Simulation summary

| Compound | Space group | Method | Remark | Result |
|---|---|---|---|---|
| ordered PbHgSe0.5Te1.5 | No. 166 | MACE-MPA-0 (machine-learned potential) | - | elastic constant C11 49.23 GPa; elastic constant C12 42.50 GPa; elastic constant C13 33.55 GPa; elastic constant C33 59.66 GPa; elastic constant C44 3.37 GPa |
| IrKS2 | No. 156 | DFT-PBEsol | doubtful: the cell is unstable against strain in DFT | elastic constant C11 148.0 GPa; elastic constant C12 54.11 GPa; elastic constant C13 40.03 GPa; elastic constant C33 103.7 GPa; elastic constant C44 -25.64 GPa |
| ordered Na0.5K0.5H | No. 160 | SevenNet-0 (machine-learned potential) | doubtful: the cell is unstable against strain in DFT | elastic constant C11 -15.33 GPa; elastic constant C12 45.04 GPa; elastic constant C13 2.07 GPa; elastic constant C33 42.62 GPa; elastic constant C44 -29.80 GPa |
| PbCo2Ge2 | No. 164 | SevenNet-l3i5 (machine-learned potential) | - | elastic constant C11 109.3 GPa; elastic constant C12 88.60 GPa; elastic constant C13 80.32 GPa; elastic constant C33 192.8 GPa; elastic constant C44 7.63 GPa |
| Ti3Nb | No. 139 | PET-OMAD-S (machine-learned potential) | doubtful: it relaxed to a cell whose proportions differ from the given one's by over 8% | elastic constant C11 112.6 GPa; elastic constant C12 123.4 GPa; elastic constant C13 92.02 GPa; elastic constant C33 187.4 GPa; elastic constant C44 36.25 GPa |
| IrLiRb2Br6 | No. 164 | PET-OMat-S (machine-learned potential) | - | elastic constant C11 19.11 GPa; elastic constant C12 5.54 GPa; elastic constant C13 0.91 GPa; elastic constant C33 19.03 GPa; elastic constant C44 0.25 GPa |
| InZn2Sr | No. 216 | PET-OMAD-S (machine-learned potential) | - | elastic constant C11 51.31 GPa; elastic constant C12 37.08 GPa; elastic constant C44 -8.85 GPa |
| Bi2AuRuO6 | No. 146 | DFT (r2SCAN) | doubtful: the cell is unstable against strain in DFT | elastic constant C11 -88.67 GPa; elastic constant C12 409.3 GPa; elastic constant C13 50.58 GPa; elastic constant C33 71.31 GPa; elastic constant C44 3.10 GPa |
| NaBrF2 | No. 194 | BEEF-vdW | doubtful: the cell is unstable against strain in DFT | elastic constant C11 35.12 GPa; elastic constant C12 11.51 GPa; elastic constant C13 19.39 GPa; elastic constant C33 75.03 GPa; elastic constant C44 -3.53 GPa |
| Mg2SrPAs | No. 107 | PET-OMAD-S (machine-learned potential) | - | elastic constant C11 113.5 GPa; elastic constant C12 14.22 GPa; elastic constant C13 13.36 GPa; elastic constant C33 89.14 GPa; elastic constant C44 -1.57 GPa |
| MgBaO2 | No. 129 | rigid-ion Morse (force field) | doubtful: the cell is unstable against strain in DFT | elastic constant C11 119.2 GPa; elastic constant C12 133.8 GPa; elastic constant C13 30.09 GPa; elastic constant C33 163.4 GPa; elastic constant C44 25.26 GPa |
| TaMgSb | No. 129 | DFT-PBEsol | doubtful: the cell is unstable against strain in DFT | elastic constant C11 79.86 GPa; elastic constant C12 121.0 GPa; elastic constant C13 60.49 GPa; elastic constant C33 162.1 GPa; elastic constant C44 1.95 GPa |
| Zr4NiPd | I422 | EAM (force field) | - | elastic constant C11 128.4 GPa; elastic constant C12 130.2 GPa; elastic constant C13 102.2 GPa; elastic constant C33 160.3 GPa; elastic constant C44 38.16 GPa |
| ζ-Ti4N3 | - | DFT-PBEsol | doubtful: the cell is unstable against strain in DFT | elastic constant C11 474.6 GPa; elastic constant C12 124.5 GPa; elastic constant C13 125.7 GPa; elastic constant C33 451.6 GPa; elastic constant C44 -147.9 GPa |
| Cu3YP2 | No. 164 | PET-OMAD-S (machine-learned potential) | - | elastic constant C11 213.2 GPa; elastic constant C12 104.0 GPa; elastic constant C13 69.97 GPa; elastic constant C33 155.6 GPa; elastic constant C44 21.88 GPa |
| CoLa2Ge | No. 160 | PET-OMat-S (machine-learned potential) | doubtful: the cell is unstable against strain in DFT | elastic constant C11 57.09 GPa; elastic constant C12 48.21 GPa; elastic constant C13 -2.10 GPa; elastic constant C33 41.44 GPa; elastic constant C44 -2.70 GPa |
| CaSnN2 | I-42d | DFT-PBEsol | doubtful: the cell is unstable against strain in DFT | elastic constant C11 238.6 GPa; elastic constant C12 69.00 GPa; elastic constant C13 80.82 GPa; elastic constant C33 68.29 GPa; elastic constant C44 58.31 GPa |
| In2Zn | No. 140 | PET-OMat-S (machine-learned potential) | - | elastic constant C11 43.74 GPa; elastic constant C12 29.52 GPa; elastic constant C13 35.16 GPa; elastic constant C33 61.29 GPa; elastic constant C44 4.62 GPa |
| Al2Ag3Zn3 | No. 189 | DFT-PBEsol | doubtful: the cell is unstable against strain in DFT | elastic constant C11 60.82 GPa; elastic constant C12 139.0 GPa; elastic constant C13 68.03 GPa; elastic constant C33 138.3 GPa; elastic constant C44 5.59 GPa |
| NaScW2O8 | I-4 | DFT-PBEsol | doubtful: the cell is unstable against strain in DFT | elastic constant C11 167.2 GPa; elastic constant C12 78.17 GPa; elastic constant C13 59.15 GPa; elastic constant C33 136.6 GPa; elastic constant C44 19.18 GPa |
| Ru3Nb5 | No. 123 | DFT-PBEsol | doubtful: the cell is unstable against strain in DFT | elastic constant C11 245.1 GPa; elastic constant C12 271.0 GPa; elastic constant C13 198.4 GPa; elastic constant C33 303.8 GPa; elastic constant C44 69.83 GPa |
| AgZn2W | No. 123 | PET-MAD-S 1.6 (machine-learned potential) | - | elastic constant C11 276.1 GPa; elastic constant C12 31.98 GPa; elastic constant C13 97.28 GPa; elastic constant C33 144.0 GPa; elastic constant C44 54.34 GPa |